First-principles data

compound; system; functional; remark; O 1s core ionization energy (relative to the vacuum level of the surface with no adsorbate, calibrated using one experimental peak) [eV]; O 1s core-level shift with respect to the substrate line [eV]
low-cristobalite SiO2 (101) facet terminated by single silanols at 4.9/nm²; "O atom (in C5CrO5; bonded to C; accepting an H bond from O; one of 4 alike) of the adsorbed product of the step Cr(CO)6 → Cr(CO)5* + CO, areal coverage of 0.61 per square nanometer"; PBEsol ΔSCF on r2SCAN+rVV10 geometries; "its lab check passed, but had no case like this; the product may have lower forms"; 538.80; 0.86